| crystal | symmetry | method | unscreened Drude plasma frequency ħω_p [eV] | minimum unscreened plasma energy over polarizations [eV] | lowest volume plasmon energy Ep [eV] | solar absorptance of an opaque sample [%] | light transmittance τv of a 10 nm layer [%] | spectral width of the hyperbolic regime [eV] |
|---|---|---|---|---|---|---|---|---|
| Sc4GeS3 | I4/mmm | r2SCAN | 4.58 | 4.33 | 18.77 | 54 | 44 | 0.00 |